According to HSE06 on r²SCAN geometries, Na_i at the Te core of the interstitial Frank partial dislocation in cubic cadmium(II) telluride [F-43m, cubic] (partial with b = 1/3⟨111⟩ bounding a (111) stacking fault, ξ ∥ ⟨110⟩, lowest-energy core of those found, 1 defect per 18.5 Å of line length) (remark: the same calculation in r2SCAN missed its lab check in Si; the clean core has a lower form, which was corrected for; includes the potential of a charged line, which depends on the cell) has a binding energy to the dislocation (positive if they attract, Fermi level 0.33 eV above the valence band) of 0.92 eV and a binding energy to the dislocation (positive if they attract, Fermi level 1.44 eV above the valence band) of 1.79 eV.

At the optB86b-vdW on r²SCAN geometries level, vacancy-assisted Al migration in cubic ruthenium monosilicide [Pm-3m, cubic] (substituting for Si, as a complex with a vacant Si site) (remark: the same calculation in r2SCAN missed its lab check) shows an activation energy of diffusion at a fixed vacancy concentration of 2.40 eV.

According to r²SCAN+rVV10, polar orthorhombic (Pca21) ZrO<sub>2</sub> with Y on 6.25% of the cation sites and Cl on 3.12% of the anion sites (no applied stress, one quasirandom Zr<sub>30</sub>Y<sub>2</sub>O<sub>62</sub>Cl<sub>2</sub> supercell, single-domain homogeneous reversal by way of the T phase (P4_2/nmc)) has a mean travel of the anions relative to the cations of 0.600 Å and an effective charge of an anion over its travel of -1.86 e.

According to transition-state theory on r²SCAN+rVV10, the reaction NH2* → NH* + H* (decomposition of an adsorbed fragment; the group's H moves to a surface N atom that is three or more bonds from its site, and its N atom bonds to a surface In atom that is two bonds from its site) at two bonded surface atoms (In-NH2 and N-H) on otherwise clean (11-20)-oriented InN surface (slab model with a 1.40 nm² lateral cell) (remark: this method missed its lab check on barriers) has a log10 of the rate constant of crossing the barrier in s⁻¹ (400 °C) of 5.4, a log10 of the rate constant of crossing the barrier in s⁻¹ (550 °C) of 6.7 and a log10 of the rate constant of crossing the barrier in s⁻¹ (700 °C) of 7.5.

According to r²SCAN+rVV10, the reaction In-O + NH3 → In-NH2 + H-O of one molecule with one In-O bond in amorphous In2O3 (at one 2.15 Å bond picked as typical, with the attacked In bonded to 5 O, and the leaving O to 4 In at angles of 99°, 102° and 107° to the bond, at the transition state) (remark: a learned potential made the glass; other bonds change too; the attacked bond doesn't fully break) has a Bader charge of the attacked In of 1.91 e, a Bader charge of the leaving O of -1.28 e, a Bader charge of the molecule's N of -1.38 e and a Bader charge of the transferred H of 0.58 e.

At the r²SCAN-D4//ωB97X-D3(BJ) level, gaseous NiO (name: nickel monoxide) (remark: a ground state's spin is unsure) shows an adiabatic electron affinity of 1.48 eV.

At the DFT-HSE06 level, Ga replacing Hf near the interface of an amorphous HfO<sub>2</sub> layer on amorphous In<sub>3</sub>GaZn<sub>2</sub>O<sub>8</sub> (a-HfO<sub>2</sub> side, 5.8 Å from interface 1, site with 6 O nearest neighbors) (remark: one site in one model; involves a charge at which the stack's own anions bond to each other; this method missed its lab check; includes rebonding) shows a mass-weighted displacement ΔQ between the charge states (+1/-1) of 12.2 amu^½ Å.

At the DFT-r2SCAN level, NaCl-type Al<sub>0.67</sub>Sc<sub>0.33</sub>N with 4.17% Zn and 4.17% Hf substitution on the cation sublattice (cell and ions relaxed to zero stress, single Al<sub>28</sub>Sc<sub>16</sub>Hf<sub>2</sub>Zn<sub>2</sub>N<sub>48</sub> SQS cell) (remark: not checked against measurements) shows a lattice constant a of 4.255 Å.

At the DFT-r2SCAN level, gold interstitial at the 90° Shockley partial in cubic elemental silicon [Fd-3m, cubic] (Burgers vector 1/6⟨112⟩, line along ⟨110⟩, glide plane (111), core structure: glide set, with the single-period reconstruction, one defect per 15.4 Å of line) (remark: not checked against measurements) shows a transition level above the bulk valence band (+1/-1, at the core) of 0.39 eV, a transition level above the bulk valence band (+1/0, in the bulk) of 0.68 eV and a transition level above the bulk valence band (0/-1, in the bulk) of 0.70 eV.

At the LAK on r²SCAN geometries level, an O atom (bonded to 2 In and 1 Ga; 3.96 Å from the defect) at an O vacancy with one H 3.4 Å away (charge -1; as H on metal; the missing O was bonded to 3 In and 1 Ga; the metals nearest to the vacant site are In at 1.5 Å, In at 2.0 Å, Ga at 2.2 Å, In at 3.3 Å and Ga at 3.6 Å) in In-Ga-O in the amorphous phase (In:Ga at. ratio 1:1) (remark: such values missed their lab check; a learned potential made the glass; metals trap two of the electrons, and in HSE06 such forms are almost never as stable as charge +1) shows a quadrupole coupling C_Q of ¹⁷O of 4.73 MHz.

According to rev-vdW-DF2 on r²SCAN+rVV10 geometries, the reaction Nb-O + H2S → Nb-SH + H-O of one molecule with one Nb-O bond in a-Nb<sub>2</sub>O<sub>5</sub> (one bond chosen as representative, 1.94 Å long, coordination 7 O at the attacked Nb and 2 Nb at the leaving O, angle at that O 166°) (remark: barely checked against measurements; a learned potential made the glass; other bonds change too; probably about 0.2 eV too low, to judge by coupled cluster on molecules; the search is unsure in glasses with a metal; the attacked bond doesn't fully break) has a transition-state energy (relative to the free gas and the empty glass) of 0.75 eV and an activation barrier (from the molecule's lowest state beside the bond) of 0.29 eV.

According to HSE06 on r²SCAN geometries, BAs (F-43m) with Mg replacing 1.56% of the B atoms (5.7×10²⁰ cm⁻³) (neutral dopants in a periodic supercell, undoped r2SCAN lattice parameters, without SOC) (remark: not checked against measurements) has a Fermi level below the valence band edge (undoped host with as many holes in rigid bands) of 0.248 eV and a density of states at the Fermi level (undoped host with as many holes in rigid bands) of 3.6e+21 per eV per cm³.

According to r²SCAN with semicore states, an O atom (bonded to 1 In, 1 Ga and 1 Zn at 1.82 to 2.19 Å) in amorphous In-Ga-Zn oxide (In:Ga:Zn = 1:4:1) (defect-free, quenched sample 6) (remark: such values missed their lab check; a learned potential made the glass) has a quadrupole coupling C_Q of ¹⁷O of 4.21 MHz.

According to r²SCAN ΔSCF, a Ga atom (neighbours O at 1.88, 1.90 and 1.90 Å; H at 1.53 Å; nearest metal Ga at 3.06 Å; 1.53 Å from the defect) at interstitial H (charge -1; as H on metal; nearest metals Ga at 1.5 Å, Ga at 2.4 Å, Ga at 2.8 Å, Ga at 3.1 Å and Ga at 3.3 Å) in amorphous In-Ga-Zn oxide (In:Ga:Zn = 2:3:1) (remark: not checked against measurements; a learned potential made the glass; usually not the lowest form at this charge; includes a lasting rearrangement of the glass; without the cell's charged background, about 0.2 eV higher per unit of positive charge) has a core-level Ga 2p binding-energy shift (relative to its element's mean in the defect-free film) of -0.02 eV.

At the DD-PBE0 on HSE06 geometries level, a Rh interstitial defect (Rh<sub>i</sub>) in monoclinic hafnium(IV) oxide [P2<sub>1</sub>/c, monoclinic] (charge +2, spin 1/2, about Ci symmetry, nucleus: Hf with 7 O at 2.02 to 2.29 Å, 4.72 Å from the atom with the most spin, mean of 2 alike) (remark: hardly checked against measurements for such a metal; the isotropic part lacks core polarization) shows an isotropic ¹⁷⁷Hf hyperfine coupling a of 6.99 MHz and an axial ¹⁷⁷Hf hyperfine coupling b (A∥ = a + 2b) of 1.28 MHz.

According to ωB97M-V/SMD//B3LYP-D4, the first transition state in the aqueous cleavage of the Si-H bond of SiH-H on an edge of a ten-atom cage cut from silicon and capped with H, as on a (100) face (a cluster model of silicon) by HF2⁻ (3 further explicit waters, etchant at 1 mol/L, associative path; at this point: Si-F forms and 2 H transfers) has a Si-H Wiberg bond order (bond to the leaving group) of 0.93, an intrinsic atomic orbital charge on the central Si of 0.44 e, an intrinsic atomic orbital charge on the leaving H of -0.14 e and a Si-F Wiberg bond order (forming bond) of 0.17.

According to LAK on r²SCAN geometries, an O atom (bonded to 4 Zn; 3.45 Å from the defect) at an O vacancy (charge +2; the missing O was bonded to 1 In and 3 Zn; nearest metals Zn at 2.0 Å, Zn at 2.2 Å, Zn at 2.5 Å, In at 2.6 Å and In at 3.3 Å) in In-Zn-O in the amorphous phase (In:Zn at. ratio 1:5) (remark: such values missed their lab check; a learned potential made the glass) has a quadrupole coupling C_Q of ¹⁷O of -1.26 MHz.

According to DFT-HSE06, a vacancy–Ca defect pair (V<sub>O</sub>–Ca<sub>Zr</sub>) in monoclinic zirconium(IV) oxide [P2<sub>1</sub>/c, monoclinic] (q = -1, S = 1/2, 3-fold coordinated O site with a mean Zr–O distance of 2.09 Å, approximate C1 symmetry) has a net spin on all the Ca atoms of 0.11 electrons, a net spin on all the O atoms of 0.28 electrons and a net spin on all the Zr atoms of 0.61 electrons.

According to rev-vdW-DF2, an ordered monolayer of the carboxylic acid C8H8O2 (R-COOH → RCOO* + ½ H2, R = benzyl) on clean Cu(111) (molecules packed at 4.55 per nm², 2 to a cell) (remark: this kind of calculation missed its lab check; such tilts were far too large) has a mean tilt of the tails from the surface normal of 44 degrees.

At the DFT-HSE06 level, a vacancy–C defect pair (V<sub>B</sub>–C<sub>B</sub>) in hexagonal boron nitride (at the experimental lattice constant, q = 0, point group Cs) shows a bond length C-N (the shortest at the defect) of 1.297 Å.

According to harmonic transition-state theory on r²SCAN+rVV10//rev-vdW-DF2, the dissociation of adsorbed N<sub>2</sub>O into N<sub>2</sub>* and O* on Ru(0001) bearing 1.3 1,5-cyclooctadiene per nm² (1.59 nm² cell, cod: 1,5-cyclooctadiene) (remark: the same calculation in rev-vdW-DF2 missed its lab check on clean surfaces' barriers) has a log10 of the forward rate constant in s⁻¹ (200 °C) of 11.7, a log10 of the forward rate constant in s⁻¹ (300 °C) of 12.0, a log10 of the forward rate constant in s⁻¹ (400 °C) of 12.2, a log10 of the backward rate constant in s⁻¹ (300 °C, per site at unit coverages) of -13.3 and a log10 of the reaction probability per collision from the gas (300 °C, if the layer doesn't block it) of 0.0.

According to rev-vdW-DF2, the reaction AlH3(N(CH3)3)* → AlH3* + N(CH3)3* on Al/Sc-terminated Al3Sc(111) precovered with 2.5 acac per nm² (2.03 nm² cell, acac: acetylacetonate) (remark: this method missed its lab check on clean surfaces' barriers; the barrier may be too high, as the path starts above the reactants' lowest state) has an energy of the transition state relative to the gas-phase reactant of 0.42 eV.

According to DFT-r2SCAN, a P–B defect pair (P<sub>Ge</sub>–B<sub>Ge</sub>) in germanium-I (at the measured lattice, charge 0, C3v symmetry, local vibrational mode: the 3rd highest of 4, 2-fold degenerate) has a share of the mode's kinetic energy (on the defect's P) of 0.76, a share of the mode's kinetic energy (on a Ge 2.46 Å from the defect's P, the highest in share of 3 such) of 0.05, a share of the mode's kinetic energy (on a Ge 2.46 Å from the defect's P, the 2nd highest in share of 3 such) of 0.05 and a share of the mode's kinetic energy (on a Ge 2.46 Å from the defect's P, the 3rd highest in share of 3 such) of 0.05.

At the BEEF-vdW on rev-vdW-DF2 geometries level, an ordered monolayer of the sulfonic acid C4H10O3S (R-SO3H → RSO3* + H*, R = butyl, H* on a surface anion) on bare GaN(10-10) (2.43 molecules per nm², 2 per cell) (remark: not checked against measurements) shows a reaction energy per molecule (from the uncoated surface and the gas, negative if favourable) of -3.71 eV.